platinum disulphide (PtS2) in P63mc by r²SCAN+rVV10 -> average net Bader charge per Pt atom 0.53 e, average net Bader charge per S atom -0.27 e
Sc2CoAg in P4/mmm by r2SCAN meta-GGA -> Im ε_inter at ħω = 3 eV 11, Im ε_inter at ħω = 5 eV 6.1
LaY2Pt4 in Immm by r2SCAN meta-GGA -> calculated band-gap energy 0.00 eV
Y4Sb3S in Cmmm by r²SCAN+rVV10 -> small-sphere absorption in water over the 400–700 nm range 12 μm²/μm³, small-sphere absorption in water over the 700–1350 nm range 6.7 μm²/μm³
La4CuAl in P21/m by r2SCAN meta-GGA -> cell volume per atom 29.4 Å^3/atom
Ir3Te8 in R-3 by r²SCAN+rVV10 -> Im ε_inter at ħω = 3 eV 20, Im ε_inter at ħω = 5 eV 9.1
RbLiPuS3 in P21/m by r²SCAN+rVV10 -> formation energy -1.69 eV per atom
Sr2AuN in R-3m by r2SCAN meta-GGA -> mh* (ab plane) 8.4 m_0, effective hole mass along the crystallographic c axis 19 m_0
Ti3Ni12Al in P4/mmm by r2SCAN meta-GGA -> free-carrier plasma frequency 2.28 eV, root mean square (RMS) electron velocity on the Fermi surface 2.47 ×10⁵ m/s, electrical resistivity times electron MFP 32.2 ×10⁻¹⁶ Ω m², minimum plasma frequency 2.01 eV, max. plasma freq. 2.40 eV, resistivity scaling figure of merit ρλ for the best axis 29.1 ×10⁻¹⁶ Ω m²
Na3Tl2RuO6 in C2/m by r2SCAN meta-GGA -> calculated band gap in the presence of spin-orbit coupling 0.00 eV
B2 ScCd by r2SCAN meta-GGA -> average net Bader charge per Sc atom 1.45 e, average net Bader charge per Cd atom -1.45 e
EuZn2Si2O7 in Cmcm by r2SCAN meta-GGA -> absolute value of the nuclear quadrupole coupling constant of zinc 4.58 MHz, highest-frequency Zn NQR line 1.36 MHz, EFG tensor eigenvalue Vzz for Si 3.26 ×10²¹ V/m², asymmetry parameter of the electric field gradient at Si 0.43